{"formula": "IrSnSe4", "sg": "C2/m", "xc": "DFT-LDA", "density of states within about 0.2 eV of the Fermi energy [states/eV per atom]": 0.648}
{"formula": "W4Rh", "sg": "I4/m", "case": "on the lattice of W4Ag", "xc": "MS-PBEl", "density of states within about 0.2 eV of the Fermi energy [states/eV per atom]": 1.050}
{"formula": "rhombohedral Sb", "case": "strained +3.38% in shear between [1-100] and [0001]", "xc": "r2SCAN+D3(BJ)", "density of states within about 0.2 eV of the Fermi energy [states/eV per atom]": 0.057}
{"formula": "CaYSi2", "sg": "Amm2", "xc": "WC", "density of states within about 0.2 eV of the Fermi energy [states/eV per atom]": 0.569, "average electron speed at the Fermi level [10⁵ m/s]": 3.413}
{"formula": "ScAl2B6", "sg": "P6/mmm", "xc": "rSCAN", "density of states within about 0.2 eV of the Fermi energy [states/eV per atom]": 0.174}
{"formula": "Mg₂Zr₂Al", "sg": "I4/mmm", "xc": "DFT-LDA", "density of states within about 0.2 eV of the Fermi energy [states/eV per atom]": 0.631}
{"formula": "MnP-type PdSi", "sg": "Pnma", "xc": "MS0", "density of states within about 0.2 eV of the Fermi energy [states/eV per atom]": 0.261}
{"formula": "Hf2GaC", "sg": "P63/mmc", "xc": "r2SCAN+SOC", "density of states within about 0.2 eV of the Fermi energy [states/eV per atom]": 0.267}
{"formula": "Sr₂Fe₂OS₂H₂", "sg": "I4/mmm", "xc": "PBEsol+SOC", "density of states within about 0.2 eV of the Fermi energy [states/eV per atom]": 0.479, "largest local magnetic moment (spin contribution) [Bohr magnetons]": 3.355, "largest single-atom μ_orb (magnitude) [Bohr magnetons]": 0.053}
{"formula": "1T-MnSe₂", "case": "+1.5% (0001) biaxial strain", "xc": "r2SCAN meta-GGA", "density of states within about 0.2 eV of the Fermi energy [states/eV per atom]": 0.278, "average electron speed at the Fermi level [10⁵ m/s]": 4.779, "DOS spin polarization near E_F [%]": 77.97, "largest local magnetic moment (spin contribution) [Bohr magnetons]": 3.485, "measured": "unstrained MnSe2 (cubic, Pa-3): ordered moment 5 μB (for Mn, 4.2 K)"}
{"formula": "V₂CuS₄", "sg": "Imm2", "case": "at 5 GPa", "xc": "OFR2", "density of states within about 0.2 eV of the Fermi energy [states/eV per atom]": 0.655}
{"formula": "Ca2Rh3Zn", "sg": "R-3m", "xc": "DFT (PBEsol)", "density of states within about 0.2 eV of the Fermi energy [states/eV per atom]": 0.887, "Voigt–Reuss–Hill shear modulus [GPa]": 45.32, "VRH-averaged elastic modulus E [GPa]": 120.6, "C11 [GPa]": 192.4, "C12 [GPa]": 101.6, "C13 [GPa]": 70.65}
{"formula": "MgMo₂Rh₃", "sg": "P4/mmm", "xc": "optB88-vdW", "density of states within about 0.2 eV of the Fermi energy [states/eV per atom]": 0.666}
{"formula": "Y₃Ru₂Pt", "sg": "P4/mmm", "xc": "rMGGAC", "density of states within about 0.2 eV of the Fermi energy [states/eV per atom]": 0.393}
{"formula": "BaCdIn₃", "sg": "I-4m2", "case": "+1% uniaxial deformation along [100]", "xc": "r2SCAN meta-GGA", "density of states within about 0.2 eV of the Fermi energy [states/eV per atom]": 0.327, "ΔE vs. the undeformed cell [meV per atom]": 0.617, "uniaxial normal stress (compression negative) [GPa]": 0.494}
{"formula": "MoCuNi₂", "sg": "I4/mmm", "case": "in the MoPtNi₂ lattice", "xc": "WC", "density of states within about 0.2 eV of the Fermi energy [states/eV per atom]": 1.234, "average electron speed at the Fermi level [10⁵ m/s]": 1.809, "largest local magnetic moment (spin contribution) [Bohr magnetons]": 0.001}